Calculated properties

Calculations on the gas-phase reaction Ir(C5Me5)(cod) + NH3 → Ir(NH2)(cod) + C5Me5H (cod: 1,5-cyclooctadiene) with r²SCAN-D4//PBE0-D3(BJ) (remark: not checked against measurements; the saddle lies below the separated products; the functionals disagree widely; the barrier from the reactants' complex may be much higher) yield an enthalpy of activation at 298 K (one step, relative to separated reactants) of 145.2 kJ mol⁻¹.
With ωB97M-V//PBE0-D3(BJ) in PySCF, we obtain for the gas-phase reaction AsH2(SMe) → AsH + MeSH (remark: not checked against measurements; the products need a change of spin) a ΔH‡_298K for a single step of 185.3 kJ mol⁻¹.
Calculations on the gas-phase ligand-exchange reaction WOF₄ + Si₂H₆ → WH(O)F₃ + SiH₃SiH₂F with CCSD(T)//ωB97X-D3(BJ) (ωB97X-V for some structures) (remark: not checked against measurements; its basis overbinds saddles with such heavy atoms, so the barrier is probably too low) yield a ΔH‡(298 K) relative to separated reactants on the singlet surface of 77.5 kJ mol⁻¹.
With CCSD(T)//PBE0-D3(BJ), we obtain for the gas-phase reaction Zn(C2H5)(acac) → ZnH(acac) + C2H4 (acac: acetylacetonate) (remark: the same calculation in ωB97M-V missed its lab check on main-group barriers) an activation enthalpy ΔH‡ at 298 K, one step of 195.9 kJ mol⁻¹.